Simulation summary

orthorhombic Cu5Pt7 (Pmm2), neutral platinum monovacancy (V_{Pt}) (site 5 of 5), 36-atom host supercell, Cu-rich regime by PBEsol -> defect formation energy 1.38 eV